DFT results

## Nb2C (space group No. 164)
HSE results
formation energy: -0.67 eV per atom
experiment: Nb2C (phase not stated): formation enthalpy -45.4 kcal/mol (298 K)

## Sn6Ru5Fe (space group No. 12)
r²SCAN+rVV10 results
formation energy: -0.07 eV per atom

## Nb4Ge2BC (space group No. 149)
r²SCAN results
formation energy: -0.62 eV per atom

## Ta2PtS2Se4 (space group No. 156)
LDA results
remark: doubtful: it includes the strain energy of another functional's geometry
formation energy: -0.53 eV per atom

## GeClI (space group No. 62)
optB88-vdW results
formation energy: -1.08 eV per atom

## Al4Ni2CoTi (space group No. 123)
LAK results
remark: doubtful: it includes the strain energy of another functional's geometry
formation energy: -0.42 eV per atom

## PbScSe3 (space group No. 36)
r²SCAN+rVV10 results
formation energy: -1.10 eV per atom

## WLi4O5 (space group No. 79)
RPA@r²SCAN results
formation energy: -2.33 eV per atom

## Sc2Ba2O5 (space group No. 123)
SevenNet-0 (machine-learned potential) results
formation energy: -3.16 eV per atom

## GaTlSeTe (space group No. 187)
PBEsol+D3 results
remark: doubtful: it includes the strain energy of another functional's geometry
formation energy: -0.22 eV per atom

## HgZnCdMgS4 (space group No. 82)
HSE results
formation energy: -0.86 eV per atom

## Al2Cu3Y (space group No. 65)
PET-OMat-S (machine-learned potential) results
formation energy: -0.41 eV per atom

## Bi3KCs (space group No. 69)
GGA-PBEsol results
formation energy: -0.28 eV per atom

## Sn2Cu2Ca (space group No. 139)
GGA-PBEsol results
formation energy: -0.30 eV per atom

## SO2Cl2 (space group No. 43)
r²SCAN+rVV10 results
remark: doubtful: it includes the strain energy of another functional's geometry
formation energy: -0.90 eV per atom

## NiIr5 (space group No. 65)
SevenNet-0 (machine-learned potential) results
formation energy: 0.02 eV per atom

## In4BAs3Sb2 (space group No. 8)
SG4 results
formation energy: 0.06 eV per atom

## C5H2BrI2N (space group No. 14)
vdW-DF3-opt1 results
formation energy: 0.06 eV per atom

## Mo2InCsO8 (space group No. 164)
HSE results
formation energy: -2.04 eV per atom

## SnHgCa (space group No. 194)
GGA-PBEsol results
formation energy: -0.54 eV per atom

## MnRb2I6 (space group No. 225)
optB86b-vdW results
remark: doubtful: it includes the strain energy of another functional's geometry
formation energy: -1.20 eV per atom

## WV (space group No. 65)
MS-B86bl results
formation energy: -0.10 eV per atom

## MnAgTe2 (space group No. 8)
GGA-PBEsol results
formation energy: -0.02 eV per atom

## Hf4C2AsS (space group P-6m2)
PET-OMat-S (machine-learned potential) results
formation energy: -1.19 eV per atom